Computed values

a free-standing (011) slab of polar orthorhombic (Pca21) HfO2 with 8 cation layers (P ∥ c, 3 HCl(ads) per face, 37 Å² cell) was studied in r²SCAN+rVV10 (remark: not checked against measurements; it may have no barrier to the lower form; only metastable), where its mean cation Bader charge in cation layer 7 (counted from the polarization's positive face) equals 2.66 e and its mean cation Bader charge in cation layer 8 (counted from the polarization's positive face) equals 2.62 e.

Within r²SCAN+rVV10, a free-standing (110) film of 8 cation layers cut from monoclinic (P21/c) Hf0.5Zr0.5O2 (Hf and Zr in alternate planes, with 1 H2O taken up on each face per 38 Å² cell) (remark: not checked against measurements; sensitive to the arrangement of H) is found to have a mean cation Bader charge in cation layer 7 (counted from the face with the higher vacuum level) of 2.66 e and a mean cation Bader charge in cation layer 8 (counted from the face with the higher vacuum level) of 2.62 e.

a free-standing (101) film of 12 cation layers cut from polar orthorhombic (Pca21) ZrO2 (polar axis c, with 3 H2O taken up on each face and 1 × (H⁺ taken off on the positive face and H⁺ added on the negative face) per 37 Å² cell) was studied in r²SCAN+rVV10 (remark: not checked against measurements), where its mean cation Bader charge in cation layer 7 (counted from the polarization's positive face) equals 2.68 e, its mean cation Bader charge in cation layer 8 (counted from the polarization's positive face) equals 2.68 e, its mean cation Bader charge in cation layer 9 (counted from the polarization's positive face) equals 2.68 e, its mean cation Bader charge in cation layer 10 (counted from the polarization's positive face) equals 2.68 e, its mean cation Bader charge in cation layer 11 (counted from the polarization's positive face) equals 2.68 e and its mean cation Bader charge in cation layer 12 (counted from the polarization's positive face) equals 2.68 e.